DFT results

O3* dissociation to O2* + O* on O/Ir(111) with an initial coverage of 9.7 O atoms/nm², 1.03 nm² of surface per periodic cell by harmonic transition-state theory on r2SCAN+rVV10//rev-vdW-DF2 (remark: the same calculation in rev-vdW-DF2 missed its lab check on clean surfaces' barriers; the layer rearranges into a higher form than its reference, and a lower one may exist; the search may have missed a lower arrangement of the layer; the barrier may be too low, as DFT didn't follow the whole path; any barrier to entering the layer is left out) → log10 of the reactive sticking probability at 300 °C, assuming no blocking by the layer 0.0
reaction Rh(acac)(cod)* → Rh(acac)* + cod* on Rh(111) precovered with 0.6 acac per nm², 1.57 nm² cell, acac: acetylacetonate, cod: 1,5-cyclooctadiene by harmonic transition-state theory on RPBE//rev-vdW-DF2 (remark: DFT didn't follow the whole path; may be too fast, as any rise to the separated fragments isn't counted) → log10 of the reactive sticking probability at 300 °C, assuming no blocking by the layer -26.5
loss of one H atom from adsorbed HCHO to the Mo(110) surface, leaving HCO* and H*, at a N(CH3)2 precoverage of 4.5 per nm², 1.12 nm² of surface per periodic cell by harmonic transition-state theory on RPBE//rev-vdW-DF2 (remark: the layer rearranges into a higher form than its reference, and a lower one may exist; any barrier to entering the layer is left out) → log10 of the reactive sticking probability at 300 °C, assuming no blocking by the layer -2.2
dissociation of adsorbed HI into adsorbed H and I on Ru(0001) with 2.9 preadsorbed CH2CHCH2 per nm², 1.02 nm² of surface per periodic cell by harmonic transition-state theory on optB88-vdW//rev-vdW-DF2 (remark: the same calculation in rev-vdW-DF2 missed its lab check on clean surfaces' barriers; any barrier to entering the layer is left out) → log10 of the reactive sticking probability at 300 °C, assuming no blocking by the layer 0.0